| Formula | Space group | Case | Method | Remark | Result | measured |
|---|---|---|---|---|---|---|
| Zr2BC | R-3m | - | r²SCAN | - | volumetric mass density 6.14 g/cc; signed distance to the hull of all other phases (positive above) 231 meV per atom; cohesive energy 7.02 eV/atom; electronic density of states at the Fermi level N(EF) 0.44 per eV per atom | - |
| AlLi5Cs6As2Te2S2 | #49 | - | r2SCAN+rVV10 | - | modulus of rigidity (G) 13 GPa; tensile modulus 32 GPa | - |
| IrTe3 | #204 | (100) surface plane | r2SCAN+rVV10 | - | surface energy σ 0.2 J m-2 | - |
| Ni15Mn2La2 | #166 | - | r²SCAN | - | heat of formation -0.2 eV/atom | - |
| ZnFe3Ti2 | #164 | (20-21) surface plane | r²SCAN | - | surface energy σ 2.1 J m-2 | - |
| BeLi2SiSe4 | #82 | - | r²SCAN | - | atomic volume 21 Å3/atom | - |
| Cu4NiSr3Ba2 | #63 | (010) surface plane | r²SCAN | - | E_vac − EF 2.2 eV | - |
| GeS2 | #6 | - | r2SCAN+rVV10 | - | volumetric mass density 3.41 g/cc; signed distance to the hull of all other phases (positive above) 61 meV per atom; cohesive energy 3.74 eV/atom | GeS2 (phase not stated): density = 3.01 g/cm³, cohesive energy = 3.63 eV per atom (heats of formation) |
| Sn8Pt7CuTe8 | #1 | - | r2SCAN+rVV10 | - | modulus of rigidity (G) 50 GPa; tensile modulus 128 GPa | - |
| IrRhP | #129 | - | r²SCAN | - | bulk modulus K 272 GPa | - |
| GaZnON | #31 | point defect Li_Zn | the study of a defect (r2SCAN, against HSE06's band edges, with one trapped carrier's self-interaction removed) | - | dopant formation energy at mid-gap 1.75 eV | - |
| Cu7Ag | Pmmm | - | r²SCAN | - | atomic volume 12 Å3/atom | - |
| GeSb2Br2 | #164 | (01-13) surface plane | r2SCAN+rVV10 | - | surface energy σ 0.4 J m-2 | - |
| Sn15Cd8MoMg8As32 | #81 | - | r2SCAN+rVV10 | the magnetic order is undecided | site magnetic moment (max.) 1.23 μ_B; saturation magnetization 0.01 T; energy by which FM order is favored over the best competing order -1 meV per magnetic atom | - |
| Ru2CoTi2Si | #164 | - | r²SCAN | - | volumetric mass density 8.02 g/cc; signed distance to the hull of all other phases (positive above) 98 meV per atom; cohesive energy 5.96 eV/atom; electronic density of states at the Fermi level N(EF) 0.43 per eV per atom | - |
| Nb2PbO6 | #15 | (11-1) surface plane | r²SCAN | - | surface energy σ 0.7 J m-2 | - |